r2SCAN run on Li₄Sr₃Si₂N₆ (#12) finished: magnetization M = 0.00 μB per atom
r2SCAN run on YMn₄Ga₄Al₄ (#139) (remark: the magnetic order is undecided) finished: magnetization M = 0.00 μB per atom
r2SCAN run on RbAlO₂ (rubidium aluminate) (#227) finished: magnetization M = 0.00 μB per atom
r2SCAN run on Cu₆ZnFe₂Si₃S₁₂ (#82) finished: magnetization M = 0.00 μB per atom
r²SCAN+rVV10 run on Cs₃Tl₇Bi₄ (#71) finished: magnetization M = 0.00 μB per atom
HSE06 run on K₂TiF₆ (potassium fluorotitanate) (#164) finished: magnetization M = 0.00 μB per atom
r²SCAN+rVV10 run on Ti4CoSb2 (I4/mcm) (remark: the magnetic order is undecided) finished: magnetization M = 0.00 μB per atom
r2SCAN run on La₂Ti₂O₇ (lanthanum dititanate) (#36) finished: magnetization M = 0.00 μB per atom
HSE06 run on Ba₃Mo₂O₉ (#167) finished: magnetization M = 0.00 μB per atom
r2SCAN run on SrCaPb (#62) finished: magnetization M = 0.00 μB per atom
r2SCAN run on Na₂ZrS₃ (#12) finished: magnetization M = 0.00 μB per atom
r²SCAN+rVV10 run on CaY₂Ge₄O₁₂ (#125) finished: magnetization M = 0.00 μB per atom